Computed values

gallium antimonide-I, copper-for-gallium substitution, charge state -2; DFT (r2SCAN); Cu off-centering distance d$_{off}$: 0.00 Å